First-principles data

Formula & System & Functional & Remark & Quadrupole coupling C_Q of ¹¹⁵In [MHz] \\
\hline
amorphous InGaZnO4 & In atom (bonded to 6 O; 3.02 Å from the defect) at interstitial H (charge -1; as a hydroxyl; nearest metals Zn at 2.4 Å, Zn at 2.5 Å, Zn at 2.6 Å, In at 2.6 Å and Ga at 2.8 Å) & HSE06 on r2SCAN geometries & such values missed their lab check, which had only other elements; a learned potential made the glass; it may ionize in a larger cell; metals trap two of the electrons, and in HSE06 such forms are almost never as stable as charge +1 & -214 \\